formula & space group & theory & result & observed \\
\hline
Mg2NiMn3O8 & Cm & r²SCAN & density 4.61 g/cm³; energy above competing phases 22 meV/atom; cohesive energy 5.10 eV/atom & - \\
Cs$_3$FeO$_3$ & #189 & r²SCAN & density 4.80 g/cm³; cohesive energy 3.60 eV/atom & - \\
La$_2$FeO$_5$ & #11 & r2SCAN+U & density 5.65 g/cm³; energy above competing phases 129 meV/atom; states at Fermi level 0.36 per eV per atom & - \\
Cu$_3$MnSe$_4$ & #215 & r2SCAN+rVV10 & density 5.58 g/cm³; cohesive energy 3.67 eV/atom; states at Fermi level 0.511 per eV per atom & - \\
Rb2Fe3O2(BO3)2 & C2 & r²SCAN & density 3.87 g/cm³; energy above competing phases 94 meV/atom; cohesive energy 5.35 eV/atom & - \\
NaZrSbO & #129 & r²SCAN & density 5.55 g/cm³; energy above competing phases 245 meV/atom; cohesive energy 4.60 eV/atom & - \\
Th4IrAs3 & P4/nmm & r²SCAN & density 10.43 g/cm³; cohesive energy 6.36 eV/atom; states at Fermi level 0.653 per eV per atom & - \\
ErTa2B6 & P6/mmm & PBE & density 11.10 g/cm³; energy above competing phases -49 meV/atom; states at Fermi level 0.21 per eV per atom & - \\
WOs$_2$ & #63 & PBE & density 20.96 g/cm³; energy above competing phases 67 meV/atom; cohesive energy 8.39 eV/atom; states at Fermi level 0.75 per eV per atom & - \\
K$_6$TiTe$_4$ & #137 & r²SCAN & density 2.78 g/cm³; energy above competing phases 103 meV/atom; cohesive energy 2.77 eV/atom & - \\
InPO$_4$ & #82 & r²SCAN & density 3.35 g/cm³; cohesive energy 4.99 eV/atom & InPO4 (Cmcm): density = 4.9 g/cm³ \\
wurtzite LiF & - & r²SCAN & density 2.19 g/cm³; cohesive energy 4.37 eV/atom & LiF (Fm-3m): cohesive energy = 4.35 eV per atom (single crystal); LiF (phase not stated): density = 2.64 g/cm³ (single crystal, 4 K) \\
CaZrSiO5 & P-1 & r²SCAN & density 3.89 g/cm³; energy above competing phases 18 meV/atom; cohesive energy 6.76 eV/atom & - \\
CoFeF$_6$ & #2 & r2SCAN+U & density 3.23 g/cm³; energy above competing phases 19 meV/atom & - \\
Pr$_2$Y$_4$O$_9$ & #8 & r²SCAN & density 5.92 g/cm³ & - \\
NaBF4 & I41/a & r²SCAN & density 2.86 g/cm³; cohesive energy 4.93 eV/atom & NaBF4 (phase not stated): density = 2.47 g/cm³ (298 K, orthorhombic crystals) \\
CaGeB3 & Cmmm & PBE & density 3.57 g/cm³; energy above competing phases 87 meV/atom; cohesive energy 5.22 eV/atom; states at Fermi level 0.14 per eV per atom & - \\
CsEuCl$_3$ & #62 & PBE & density 3.62 g/cm³; energy above competing phases -17 meV/atom; cohesive energy 3.68 eV/atom & - \\
C$_5$H$_2$N$_3$Cl & #8 & r2SCAN+D4 & density 1.64 g/cm³; energy above competing phases 520 meV/atom & - \\
Pm$_2$Bi$_4$O$_9$ & #12 & r²SCAN & density 8.38 g/cm³ & - \\
Ba3RuON4 & I4/mcm & r²SCAN & density 5.98 g/cm³; energy above competing phases 26 meV/atom; cohesive energy 4.85 eV/atom & - \\
MoCr$_2$C$_2$N & #166 & PBE & density 7.36 g/cm³; energy above competing phases 143 meV/atom; cohesive energy 6.04 eV/atom; states at Fermi level 0.36 per eV per atom & - \\
Ba$_4$SrCdBi$_4$ & #23 & PBEsol & density 6.40 g/cm³ & - \\
antiperovskite Rb$_3$AuO & #221 & r2SCAN+rVV10 & density 4.82 g/cm³; energy above competing phases 35 meV/atom; cohesive energy 2.57 eV/atom & - \\
CaCrCl$_4$ & #2 & r2SCAN+rVV10 & density 2.58 g/cm³; energy above competing phases 40 meV/atom; cohesive energy 3.96 eV/atom & - \\
Ni$_3$Al$_4$Si$_3$ & #229 & r²SCAN & density 4.43 g/cm³; cohesive energy 4.43 eV/atom; states at Fermi level 0.457 per eV per atom & - \\
Hf2SeS3 & P3m1 & LDA & density 6.89 g/cm³ & - \\
YCr2Si2 & I4/mmm & r²SCAN & density 4.88 g/cm³; energy above competing phases -98 meV/atom; cohesive energy 4.65 eV/atom; states at Fermi level 0.43 per eV per atom & - \\
SnP$_3$ & #166 & r2SCAN+rVV10 & density 4.21 g/cm³; energy above competing phases 5 meV/atom; cohesive energy 3.57 eV/atom; states at Fermi level 0.22 per eV per atom & density = 4.1 g/cm³ (273 K) \\
SrC$_6$ & #194 & r²SCAN & density 3.32 g/cm³; energy above competing phases -20 meV/atom; cohesive energy 6.86 eV/atom; states at Fermi level 0.23 per eV per atom & - \\
CrTi$_2$F$_9$ & #5 & r2SCAN+U+rVV10 & density 3.00 g/cm³; energy above competing phases 28 meV/atom & - \\
GdPd & #63 & r²SCAN & density 9.58 g/cm³; energy above competing phases -63 meV/atom; cohesive energy 4.91 eV/atom; states at Fermi level 0.66 per eV per atom & - \\